Simulation summary

[DD-r2SCANH] orthorhombic Mg2O4Si in #51: calculated energy band gap = 7.60 eV; vs lab value: Mg2O4Si (forsterite, Pnma): band gap = 7.8 eV